{"formula": "amorphous SiO2 film surface with an areal OH density of 4.1/nm²", "case": "MoO2Cl2 adsorbed on a full inhibitor layer of pyridine (bound by pyridine → pyridine*; 2.1 per nm²), less one molecule per cell,, 1.45 nm² of surface per supercell", "xc": "ωB97M-V//r2SCAN+rVV10", "remark": "not checked against measurements; one patch of a glass that a learned potential made; the slab has a lower form", "energy change on adsorption of the intact molecule (negative if bound) [eV]": -1.10}